First-principles data

crystal	space group	case	functional	result
Au2Y (001)	I4/mmm	outermost layer Au, subsurface Y	r2SCAN meta-GGA	work function 4.66 eV
monoclinic ZrO2	P21/c	Cl on O's site next to N on O's site	PBE0	binding energy (positive if they attract) (Cl_O(+1) + N_O(+2) → Cl_O–N_O(+3)) 0.30 eV; binding energy (positive if they attract) (Cl_O(+1) + N_O(-1) → Cl_O–N_O(0)) 0.25 eV; binding energy (positive if they attract) (Cl_O(0) + N_O(-1) → Cl_O–N_O(-1)) 0.15 eV
CdAg2SiSe3S	Cm	substitutional In on the Cd site	r2SCAN+rVV10 with HSE06 band edges	transition level above valence band (+1/-1) 1.22 eV; transition level below conduction band (+1/-1) 0.30 eV
NbCoTe2	P21/c	-	r2SCAN+rVV10	exfoliation energy 24.5 meV/Å²; exfoliation energy 76 meV/atom; layer states at Fermi level 0.44 per eV per atom; layer work function 4.55 eV; layer thickness between outermost nuclei 4.63 Å